First-principles data

Calculations on RbYS4 (P4/nbm) with r2SCAN+rVV10 yield a volume of 23.9 Å³ per atom.
With the study of a defect (r2SCAN, against HSE06's band edges), we obtain for the Al_{i} defect in tetragonal Lu2Ba3O6 (I4/mmm) a defect's formation energy in mid-gap, under the growth that favours it of -1.44 eV and an interstitial's formation energy in mid-gap, from its element of -2.64 eV.
With DFT-r2SCAN, we obtain for trigonal CuCoZr2Ge2 (P3m1) a density of 7.77 g/cm³, an energy above competing phases of 14 meV/atom, a cohesive energy of 5.28 eV/atom and a states at Fermi level of 0.11 per eV per atom.
Calculations on hexagonal Ta2HfGeC2 (P63/mmc) with DFT-r2SCAN yield a volume of 13.5 Å³ per atom.
With DFT-r2SCAN, we obtain for hexagonal NbS (niobium monosulfide) (P-6m2) an energy of formation of -1.07 eV per atom.
With DFT-r2SCAN, we obtain for Y3SbO6 (R-3) an energy of formation of -3.11 eV per atom.
Calculations on cubic SnPtSc2 (Fm-3m) with r2SCAN+rVV10 yield a density of 8.45 g/cm³, an energy above competing phases of 165 meV/atom, a cohesive energy of 5.39 eV/atom and a states at Fermi level of 0.58 per eV per atom.
Calculations on the (100) facet of tetragonal Sn6Y3N11 (P4bm) with HSE06, as a correction to r2SCAN+rVV10 (remark: a learned potential puts a cut that couldn't be used 0.30 J/m² lower; the crystal distorts in a learned potential) yield an ionisation energy by HSE06 at the most stable face of 5.48 eV and an electron affinity by HSE06 of 3.47 eV.
Calculations on orthorhombic VAl2O4 (Imma) with r2SCAN+U yield a calculated band gap of 1.72 eV.
With r2SCAN+rVV10, we obtain for tetragonal Tl2BaSb (P4mm) a bulk modulus of 31 GPa.
With DFT-r2SCAN, we obtain for tetragonal BaLi2SiSe4 (I-42m) a density of 4.06 g/cm³, an energy above competing phases of -14 meV/atom and a cohesive energy of 3.92 eV/atom. Experiment gives BaLi2SiSe4 (I-42m) a density of 4.16 g/cm³ (tetragonal, calculated from X-ray cell).
With DFT-r2SCAN, we obtain for orthorhombic Mo3TiB4 (Amm2) a shear modulus of 208 GPa and a Young's modulus of 507 GPa.